| Compound | Symmetry | Method | Result |
|---|---|---|---|
| Nb3S4 | P63/m | r²SCAN | mean Bader charge (Nb) 1.43 e; mean Bader charge (S) -1.07 e |
| NbAg7S6 | P1 | HSE06 | calculated band gap 1.74 eV |
| Sc6As2TeSe3 | C2/m | r²SCAN | mean interband ε2 from 800 to 2500 nm 18 |
| ScZnSi | P63/mmc | r²SCAN | absorption of a small sphere in water (400 to 700 nm) 14 μm²/μm³; absorption of a small sphere in water (700 to 1350 nm) 5.2 μm²/μm³ |
| Au2Ag2Ba | I4/mmm | r²SCAN | interband ε2 (3 eV) 4.9; interband ε2 (5 eV) 5.7 |
| Rh6Mg5Sc | Cmmm | r²SCAN | mean Bader charge (Sc) 1.55 e; mean Bader charge (Mg) 1.58 e; mean Bader charge (Rh) -1.58 e |
| VY2CaO6 | P1 | r2SCAN+U | elastic constant (C24) 0.7 GPa; elastic constant (C25) -10.8 GPa; elastic constant (C26) 3.2 GPa; elastic constant (C34) -1.6 GPa; elastic constant (C35) 4.3 GPa; elastic constant (C36) -0.7 GPa |
| Sn5Se7 | C2/m | HSE06 | calculated band gap with spin-orbit coupling 0.00 eV |
| C17H13N3O | P-1 | r2SCAN+rVV10 | electron density of states mass 7.4 m_e; effective density of conduction states at 300 K 5.1e+20 per cm³; distance to the next conduction band 0.17 eV; hole mass 24 m_e; hole density of states mass 12 m_e; effective density of valence states at 300 K 1e+21 per cm³ |
| EuGe3I8 | P3m1 | r2SCAN+rVV10 | energy of formation -0.68 eV per atom |
| Zn2Au8Si | Immm | r²SCAN | electrons per atom (filled shells, Au 5d) 9.7; band centre from the Fermi level (filled shells, Au 5d) -4.85 eV; electrons per atom (filled shells, Zn 3d) 10; band centre from the Fermi level (filled shells, Zn 3d) -7.76 eV; electrons per atom (filled shells, Si 3p) 3.2; band centre from the Fermi level (filled shells, Si 3p) -4.90 eV |
| Pt4HfYSi2 | Amm2 | r²SCAN | permittivity at 633 nm (ε1) 13; permittivity at 633 nm (ε2) 19 |
| Zn3Rh4Mg2 | C2/m | r²SCAN | energy of formation -0.40 eV per atom |
| KIBrF | R3m | HSE06 | calculated least direct gap 2.69 eV; calculated band gap with spin-orbit coupling 2.35 eV; calculated least direct gap with spin-orbit coupling 2.40 eV |
| NbVP | P-62m | r²SCAN | reflectance (450 nm) 59 %; reflectance (550 nm) 64 %; reflectance (633 nm) 62 %; reflectance (650 nm) 63 % |
| Ca3O6S | Cmc21 | r2SCAN shifted to the HSE06 gap | onset of direct absorption at 1 per μm 5.17 eV; calculated onset above band gap 0.78 eV; onset of direct absorption at 10 per μm 6.43 eV; direct absorption at 589 nm 0.00 per μm; efficiency of an ideal solar cell 0.5 μm thick by direct absorption 0.0 % |
| Ru5TaHf2Si2 | P4/mbm | r²SCAN | states at the Fermi level per eV per atom of its element (Hf 5d) 0.21; states at the Fermi level per eV per atom of its element (Ta 5d) 0.17; states at the Fermi level per eV per atom of its element (Ru 4d) 0.47; states at the Fermi level per eV per atom of its element (Si 3p) 0.080 |
| SnAu4Sc5 | P4/mmm | r²SCAN | states at the Fermi level 0.67 per eV per atom |
| Ti4WCo5 | P4/mmm | r²SCAN | states at Fermi level with spin-orbit coupling 0.54 per eV per atom; cohesive energy with spin-orbit coupling 5.22 eV/atom |
| ZnV2O4 | P1 | r2SCAN+U | electrons per atom (filled shells, Zn 3d) 9.9; band centre from the valence band top (filled shells, Zn 3d) -6.09 eV; electrons per atom (filled shells, V 3d) 3.1; band centre from the valence band top (filled shells, V 3d) -2.60 eV; electrons per atom (filled shells, O 2p) 5.1; band centre from the valence band top (filled shells, O 2p) -4.73 eV |
| RaTiP2O8 | C2/m | r²SCAN | nearest neighbours (P–O) 1.52 Å; nearest neighbours (Ti–O) 1.89 Å; nearest neighbours (Ra–O) 2.89 Å |
| double perovskite IrNd2LiO6 | - | r²SCAN | field gradient Vzz (Li) 0.087 ×10²¹ V/m²; field gradient's asymmetry (Li) 0.82; quadrupole coupling size (Li) 0.084 MHz; highest NQR line (Li) 0.047 MHz |
| C10H8CuN2O6V2 | P-1 | r2SCAN+rVV10 shifted to the HSE06 gap | onset of direct absorption at 1 per μm 3.49 eV; calculated onset above band gap 0.10 eV; onset of direct absorption at 10 per μm 5.00 eV; direct absorption at 589 nm 0.00 per μm; efficiency of an ideal solar cell 0.5 μm thick by direct absorption 0.5 % |
| PuNpK2Te4 | P2/m | r2SCAN+rVV10 | volume 37.2 Å³ per atom |